amorphous InGaZnO4 (cooled at 3 K/ps), In atom (bonded to 6 O; 3.59 Å from the defect) at an O vacancy (charge +2; the missing O was bonded to 1 In, 1 Ga and 1 Zn; nearest metals Zn at 2.2 Å, Ga at 2.5 Å, In at 2.7 Å, Ga at 3.2 Å and In at 3.4 Å) by HSE06 on r2SCAN geometries (remark: such values missed their lab check, which had only other elements; a learned potential made the glass) => quadrupole coupling C_Q of ¹¹⁵In 174 MHz
bare W(110), SiH2I2 adsorbed on a full inhibitor layer of (dimethylamino)trimethylsilane (bound by SiMe3(NMe2) → SiC5H14N* + ½ H2; 2.0 per nm²), less one molecule per cell,, 1.48 nm² cell by transition-state theory on rev-vdW-DF2//r2SCAN+rVV10 (remark: not checked against measurements; with estimated vibrations) => Arrhenius activation energy of molecular desorption (400 °C) 3.15 eV, log10 of the rate constant of molecular desorption in s⁻¹ (250 °C) -13.1, log10 of the rate constant of molecular desorption in s⁻¹ (400 °C) -6.3, log10 of the rate constant of molecular desorption in s⁻¹ (550 °C) -2.0
CaMgSi2O6 glass, reaction Si-O + H2O → Si-OH + H-O of one molecule with one Si-O bond, typical-bond average, N = 3 by PBE0-D3(BJ) on r2SCAN+rVV10 geometries (remark: the same calculation in r2SCAN+rVV10 missed its lab check on reaction energies; a learned potential made the glass; the search is unsure in glasses with a metal; at some sites the attacked bond doesn't fully break; at some sites it includes a lasting rearrangement of the glass) => reaction energy (from the free gas and the empty glass, negative if favourable) 0.20 eV
oxidation of the Si–H bond in the silicon cluster model SiH2(SiH3)–H by peracetic acid in water, with 3 extra water molecules treated explicitly, 1 mol L⁻¹ etchant, oxidation via a multistep mechanism by PBE0-D3(BJ)/SMD//B3LYP-D4 (remark: this method missed its lab check) => Gibbs energy of the reactant complex relative to the separated reactants (25 °C) 23.6 kJ/mol, Gibbs energy of the first transition state relative to the separated reactants (Si-O forms, 25 °C) 119.0 kJ/mol, Gibbs energy of the intermediate relative to the separated reactants (adduct, 25 °C) 99.0 kJ/mol, Gibbs energy of the second transition state relative to the separated reactants (H-O forms, Si-H breaks, O-O breaks and H transfer, 25 °C) 126.7 kJ/mol, Gibbs energy of the product complex relative to the separated reactants (25 °C) -389.6 kJ/mol
Si30C10O55H30 supercell representing OSG (SiCOH) with 1 terminal methyl per 3 Si, reaction Si-CH3 + H2 → Si-H + CH4 of one molecule with one Si-CH3 bond, a single 1.84 Å bond, picked for its low TS energy, between the attacked Si (bound to 3 O, 1 C) and the leaving C (bound to 3 H, 1 Si, angles to the bond 109°, 110°, 115°) by r2SCAN+rVV10 (remark: this method missed its lab check on reaction energies; the glass is a bond-switching model) => free energy of reaction (each gas at 1 bar, with the by-product removed to the gas, 25 °C) -0.05 eV, free energy of reaction (each gas at 1 bar, with the by-product removed to the gas, 400 °C) -0.11 eV, free energy of reaction (each gas at 1 bar, with the by-product removed to the gas, 900 °C) -0.13 eV
OH-terminated α-Al2O3(0001) with a bridging-OH coverage of 15.3 per nm², reaction O-H* + Ru(EtCp)(dmpd) → O-Ru(EtCp)* + Hdmpd (first ligand exchange; dmpd = 2,4-dimethylpentadienyl), lateral cell area of 1.37 nm² by r2SCAN+rVV10 => zero-point correction to the adsorption energy before reaction 0.01 eV, zero-point correction to the reaction energy (from the separated reactants to the separated products) -0.04 eV
OH-terminated α-cristobalite SiO2(101) bearing 4.9 single Si–OH groups per square nanometer, Mg atom (in H2MgN; bonded to N, and to 2 O of the surface) of the adsorbed product of the step O-Mg(C5H5)* + NH3 → O-Mg(NH2)* + CpH (earlier: MgCp2 binds at O-H and loses Cp as CpH), 0.61 nm⁻² coverage by r2SCAN on r2SCAN+rVV10 geometries (remark: the product may have lower forms) => Bader charge of Mg (ground state) 1.67 e, Bader charge of Mg (with the core hole, counting its charge) 2.26 e, adsorbate's gain of Bader electrons with the core hole (which overstates the charge transfer) 0.21
C at an interstitial site of the asymmetric 104° (2 -3 5)/(-1 0 -1) grain boundary in NiSi with the MnP structure, site 1 of 147, sorted from most to least stable with an ML potential, 0.79 solute atoms nm⁻² by GGA-PBEsol (remark: not checked against measurements; may depend on the cell's size) => segregation energy from its most stable site in bulk NiSi (negative if bound) -1.48 eV
gaseous HfBr4, name: hafnium tetrabromide by ωB97X-D3(BJ) => zero-point energy 0.090 eV, lowest harmonic wavenumber 62 cm-1, highest harmonic wavenumber 289 cm-1
amorphous indium gallium zinc oxide with an atomic ratio of In:Ga:Zn = 10:1:1, O atom (bonded to 3 In and 1 Zn; 2.47 Å from the defect) at an O vacancy holding one H (charge -1; as H on metal; the missing O was bonded to 3 In and 1 Zn; nearest metals In at 1.7 Å, In at 2.0 Å, In at 2.3 Å, In at 3.5 Å and In at 3.9 Å) by r²SCAN (remark: such values missed their lab check; a learned potential made the glass; it may ionize in a larger cell; metals trap two of the electrons, and in HSE06 such forms are almost never as stable as charge +1) => quadrupole coupling C_Q of ¹⁷O 3.02 MHz, field-gradient asymmetry η 0.58
gaseous RhI3, name: rhodium triiodide by ωB97X-D3(BJ) (remark: a ground state's spin is unsure) => Rh-I distance (center to ligand) 2.448 Å, smallest I-Rh-I angle 96 degrees, largest I-Rh-I angle 97 degrees
beta-Si3N4 (P63/m), B on Si's site next to P on Si's site, charge -1, spin 1/2, about C1 symmetry, nucleus: N with 1 B at 1.60 Å, 1 P at 1.67 Å and 1 Si at 1.76 Å, 1.67 Å from the atom with the most spin by HSE (remark: this charge is never the stable one) => isotropic ¹⁴N hyperfine coupling a 61.2 MHz, axial ¹⁴N hyperfine coupling b (A∥ = a + 2b) 4.40 MHz, quadrupole coupling eQVzz/h of ¹⁴N -2.53 MHz, field-gradient asymmetry η 0.67, net spin on the atom (in its Voronoi cell) 0.099 electrons, net s spin on the atom (in its PAW sphere) 0.019 electrons